Simulation summary

With r2SCAN+rVV10, we obtain for C18H30N4S2 (P-1) an energy above the hull (EAH) of 133 meV atom⁻¹, a cohesive energy of 4.44 eV per atom and a mass density of 1.25 g/cm^3.
Calculations on HoBr<sub>2</sub>Cl (C2/m) with DFT-HSE06 (remark: 4f levels left out) yield a theoretical energy band gap of 5.08 eV.